Simulation summary

1. Rb2TlTb3S6 (C2/m): PBEsol average distance between Rb and its 6 nearest neighbours 3.256 Å, average distance between Tl and its 6 nearest neighbours 3.234 Å